Calculated properties

- Cl2NPSn2, freestanding sheet: HSE06@PBE (remark: doubtful) CBM depth below vacuum 4.77 eV